Computed values

PBEsol gives In4AlSb5 (space group Imm2) (remark: doubtful) a Voigt–Reuss–Hill shear modulus of 20.52 GPa, a polycrystalline Young's modulus (Hill) of 53.17 GPa, a Voigt-Reuss-Hill Poisson ratio ν_VRH of 0.296, a theoretical Vickers hardness (Hv, empirical model) of 3.098 GPa, a polycrystalline longitudinal elastic wave velocity vl of 3.610 km s⁻¹ and a transverse wave speed cT in a polycrystalline solid of 1.945 km s⁻¹.
Stillinger-Weber (force field) gives Zn3SeTe2 (space group P3m1) a Voigt–Reuss–Hill shear modulus of 28.27 GPa, a polycrystalline Young's modulus (Hill) of 74.67 GPa, a C11 of 114.5 GPa, a C12 of 54.18 GPa, a C13 of 45.32 GPa and a C33 of 107.4 GPa.
MACE-MPA-0 (machine-learned potential) gives Ga4Al3As7 (space group Cm) a Voigt–Reuss–Hill shear modulus of 34.16 GPa and a polycrystalline Young's modulus (Hill) of 88.63 GPa.
PET-OMat-S (machine-learned potential) gives Sc2GaAlN4 (space group C2/m) a Voigt–Reuss–Hill shear modulus of 113.2 GPa and a polycrystalline Young's modulus (Hill) of 286.3 GPa.
PET-OMAD-S (machine-learned potential) predicts that MgHf2Nb (space group Pmm2) has a Voigt–Reuss–Hill shear modulus of 37.40 GPa, a polycrystalline Young's modulus (Hill) of 98.97 GPa, a Voigt-Reuss-Hill Poisson ratio ν_VRH of 0.323, a polycrystalline longitudinal elastic wave velocity vl of 3.832 km s⁻¹, a transverse wave speed cT in a polycrystalline solid of 1.959 km s⁻¹ and an elastic Debye temperature θD of 239.9 K.
MACE-MPA-0 (machine-learned potential) gives Mg4SSe2Te (space group P3m1) a Voigt–Reuss–Hill shear modulus of 15.76 GPa, a polycrystalline Young's modulus (Hill) of 42.42 GPa, a C11 of 69.19 GPa, a C12 of 38.25 GPa, a C13 of 32.06 GPa and a C33 of 69.14 GPa.
PBE gives SiGe (space group P-3m1) a Voigt–Reuss–Hill shear modulus of 53.91 GPa, a polycrystalline Young's modulus (Hill) of 130.1 GPa, a C11 of 154.5 GPa, a C12 of 40.32 GPa, a C13 of 25.02 GPa and a C33 of 175.1 GPa.
rev-vdW-DF2 predicts that alpha-SnO has a Voigt–Reuss–Hill shear modulus of 24.39 GPa, a polycrystalline Young's modulus (Hill) of 60.67 GPa, a C11 of 93.76 GPa, a C12 of 83.93 GPa and a C13 of 14.38 GPa.
PET-OMAD-S (machine-learned potential) predicts that Zn4SSe2Te (space group Amm2) has a Voigt–Reuss–Hill shear modulus of 26.59 GPa, a polycrystalline Young's modulus (Hill) of 69.57 GPa, a Voigt-Reuss-Hill Poisson ratio ν_VRH of 0.308, a polycrystalline longitudinal elastic wave velocity vl of 4.275 km s⁻¹, a transverse wave speed cT in a polycrystalline solid of 2.252 km s⁻¹ and an elastic Debye temperature θD of 263.9 K.
SevenNet-0 (machine-learned potential) gives Hg2SSe (space group P3m1) a Voigt–Reuss–Hill shear modulus of 10.47 GPa, a polycrystalline Young's modulus (Hill) of 29.11 GPa, a C11 of 59.26 GPa, a C12 of 39.47 GPa, a C13 of 32.82 GPa and a C33 of 69.47 GPa.
PET-OMat-S (machine-learned potential) gives MgNiCr4O8 (space group F-43m) a Voigt–Reuss–Hill shear modulus of 67.95 GPa, a polycrystalline Young's modulus (Hill) of 179.8 GPa, a C11 of 229.3 GPa, a C12 of 139.2 GPa, a C44 of 89.51 GPa and a Voigt-Reuss-Hill Poisson ratio ν_VRH of 0.323.
SevenNet-l3i5 (machine-learned potential) predicts that TaNbC2 (space group Pmma) has a Voigt–Reuss–Hill shear modulus of 148.0 GPa, a polycrystalline Young's modulus (Hill) of 382.9 GPa, a Voigt-Reuss-Hill Poisson ratio ν_VRH of 0.294, a polycrystalline longitudinal elastic wave velocity vl of 6.819 km s⁻¹, a transverse wave speed cT in a polycrystalline solid of 3.685 km s⁻¹ and an elastic Debye temperature θD of 544.9 K.
MACE-MPA-0 (machine-learned potential) predicts that VSi4C5 (space group Imm2) has a Voigt–Reuss–Hill shear modulus of 103.3 GPa and a polycrystalline Young's modulus (Hill) of 263.3 GPa.
MACE-MPA-0 (machine-learned potential) predicts that Pt2Pd2SiGe3 (space group Pm) has a Voigt–Reuss–Hill shear modulus of 46.68 GPa and a polycrystalline Young's modulus (Hill) of 125.7 GPa.
MACE-MPA-0 (machine-learned potential) predicts that InAl3O6 (space group R-3) has a Voigt–Reuss–Hill shear modulus of 101.8 GPa, a polycrystalline Young's modulus (Hill) of 262.2 GPa, a C11 of 376.7 GPa, a C12 of 154.3 GPa, a C13 of 110.6 GPa and a C33 of 356.1 GPa.
SevenNet-0+D3(BJ) (machine-learned potential) predicts that Al4Te2SeS (space group P3m1) has a Voigt–Reuss–Hill shear modulus of 13.47 GPa, a polycrystalline Young's modulus (Hill) of 35.64 GPa, a C11 of 66.58 GPa, a C12 of 29.66 GPa, a C13 of 20.43 GPa and a C33 of 41.01 GPa.
MACE-MPA-0 (machine-learned potential) predicts that MgCu7O8 (space group Pm) has a Voigt–Reuss–Hill shear modulus of 16.35 GPa, a polycrystalline Young's modulus (Hill) of 46.87 GPa, a Voigt-Reuss-Hill Poisson ratio ν_VRH of 0.433, a polycrystalline longitudinal elastic wave velocity vl of 5.108 km s⁻¹, a transverse wave speed cT in a polycrystalline solid of 1.755 km s⁻¹ and an elastic Debye temperature θD of 261.9 K.
r2SCAN gives NaSbSe2 (space group R-3m) a Voigt–Reuss–Hill shear modulus of 24.77 GPa, a polycrystalline Young's modulus (Hill) of 61.57 GPa, a C11 of 84.30 GPa, a C12 of 23.01 GPa and a C13 of 23.54 GPa.
SevenNet-0 (machine-learned potential) predicts that KVOS (space group Pmm2) (remark: doubtful: it relaxed to a cell whose proportions differ from the given one's by over 8%) has a Voigt–Reuss–Hill shear modulus of 16.24 GPa, a polycrystalline Young's modulus (Hill) of 42.98 GPa, a Voigt-Reuss-Hill Poisson ratio ν_VRH of 0.323, a polycrystalline longitudinal elastic wave velocity vl of 4.889 km s⁻¹, a transverse wave speed cT in a polycrystalline solid of 2.499 km s⁻¹ and an elastic Debye temperature θD of 297.3 K.
r2SCAN predicts that Ba2OsAlO6 (space group Fm-3m) (remark: not the ground state) has a Voigt–Reuss–Hill shear modulus of 101.0 GPa, a polycrystalline Young's modulus (Hill) of 255.4 GPa, a C11 of 271.4 GPa, a C12 of 135.0 GPa, a C44 of 131.5 GPa and a Voigt-Reuss-Hill Poisson ratio ν_VRH of 0.264.
PBEsol predicts that rock-salt KBr (space group Fm-3m) has a Voigt–Reuss–Hill shear modulus of 8.19 GPa, a polycrystalline Young's modulus (Hill) of 20.90 GPa, a C11 of 36.97 GPa, a C12 of 4.80 GPa and a C44 of 5.03 GPa. In the lab, it shows a shear modulus of 7.86 GPa (NaCl structure, polycrystal, 298 K, Voigt-Reuss-Hill average of single-crystal constants, from single-crystal elastic constants), a Young's modulus of 26.9 GPa (cubic, single crystal), a C11 of 34.6 GPa (adiabatic), a C12 of 5.7 GPa (NaCl structure, single crystal, 298 K, adiabatic, ultrasonic) and a C44 of 5.07 GPa (cubic, single crystal, 298 K).
PBE+D3 gives chalcopyrite AgGaTe2 a Voigt–Reuss–Hill shear modulus of 15.91 GPa, a polycrystalline Young's modulus (Hill) of 42.83 GPa, a C11 of 61.55 GPa, a C12 of 39.03 GPa and a C13 of 39.99 GPa.
PET-OMat-S (machine-learned potential) gives HgCdSeTe (space group Amm2) a Voigt–Reuss–Hill shear modulus of 14.54 GPa, a polycrystalline Young's modulus (Hill) of 38.93 GPa, a Voigt-Reuss-Hill Poisson ratio ν_VRH of 0.339, a polycrystalline longitudinal elastic wave velocity vl of 2.828 km s⁻¹, a transverse wave speed cT in a polycrystalline solid of 1.396 km s⁻¹ and an elastic Debye temperature θD of 152.0 K.
PBEsol predicts that wurtzite InSb (space group P63mc) has a Voigt–Reuss–Hill shear modulus of 19.82 GPa, a polycrystalline Young's modulus (Hill) of 51.49 GPa, a C11 of 71.31 GPa, a C12 of 31.60 GPa, a C13 of 23.75 GPa and a C33 of 83.46 GPa. Measurements on InSb (F-43m) find a shear modulus of 23 GPa (isotropic average). Measurements on InSb (zincblende, F-43m) find a Young's modulus of 61.9 GPa (isotropic polycrystal average).
PET-OMat-S (machine-learned potential) gives antifluorite K2Te a Voigt–Reuss–Hill shear modulus of 6.83 GPa, a polycrystalline Young's modulus (Hill) of 17.41 GPa, a C11 of 22.78 GPa, a C12 of 7.95 GPa, a C44 of 6.46 GPa and a Voigt-Reuss-Hill Poisson ratio ν_VRH of 0.275.
MACE-MPA-0 (machine-learned potential) predicts that MnFeB2 (space group Pmc2_1) has a Voigt–Reuss–Hill shear modulus of 160.5 GPa, a polycrystalline Young's modulus (Hill) of 378.6 GPa, a Voigt-Reuss-Hill Poisson ratio ν_VRH of 0.180, a polycrystalline longitudinal elastic wave velocity vl of 7.667 km s⁻¹, a transverse wave speed cT in a polycrystalline solid of 4.791 km s⁻¹ and an elastic Debye temperature θD of 790.2 K.
MACE-MPA-0 (machine-learned potential) predicts that Ge13C3 (space group Cm) has a Voigt–Reuss–Hill shear modulus of 33.15 GPa and a polycrystalline Young's modulus (Hill) of 88.48 GPa.
MACE-MPA-0 (machine-learned potential) predicts that In2GaP2As (space group I-4m2) has a Voigt–Reuss–Hill shear modulus of 28.25 GPa, a polycrystalline Young's modulus (Hill) of 73.87 GPa, a C11 of 106.6 GPa, a C12 of 29.36 GPa, a C13 of 52.26 GPa and a C33 of 95.24 GPa.
SevenNet-0 (machine-learned potential) gives La2YAlO6 (space group C2/m) a Voigt–Reuss–Hill shear modulus of 46.49 GPa, a polycrystalline Young's modulus (Hill) of 126.0 GPa, a Voigt-Reuss-Hill Poisson ratio ν_VRH of 0.355, a polycrystalline longitudinal elastic wave velocity vl of 5.845 km s⁻¹, a transverse wave speed cT in a polycrystalline solid of 2.769 km s⁻¹ and an elastic Debye temperature θD of 390.4 K.
MACE-MPA-0 (machine-learned potential) predicts that BaSrIrO4 (space group I4mm) has a Voigt–Reuss–Hill shear modulus of 46.94 GPa, a polycrystalline Young's modulus (Hill) of 123.7 GPa, a C11 of 171.0 GPa, a C12 of 83.39 GPa, a C13 of 75.21 GPa and a C33 of 212.1 GPa.
SevenNet-0 (machine-learned potential) predicts that FeNiF4 (space group Cmmm) has a Voigt–Reuss–Hill shear modulus of 28.95 GPa and a polycrystalline Young's modulus (Hill) of 79.96 GPa.
PET-OMat-S (machine-learned potential) gives Ba2AlNbSe6 (space group P4/mmm) a Voigt–Reuss–Hill shear modulus of 27.69 GPa, a polycrystalline Young's modulus (Hill) of 71.20 GPa, a C11 of 105.4 GPa, a C12 of 33.15 GPa, a C13 of 35.86 GPa and a C33 of 80.98 GPa.